Compound & Space group & Case & Method & Remark & Formation energy [eV] \\
\hline
Ca$_{2}$RhIr$_{3}$Sn$_{4}$ & P$\bar{4}$m2 & neutral V$_\text{Ir}$ center (4-fold site), 30-atom cell, from the pure elements & DFT-LDA & doubtful: it includes the strain energy of another functional's geometry & 0.56 \\
Mn3FePt2Ni6 & Pmm2 & neutral Mn-on-Ni antisite (site 3 of 3), 24-atom cell, from the pure elements & GGA-PBEsol & doubtful & -0.23 \\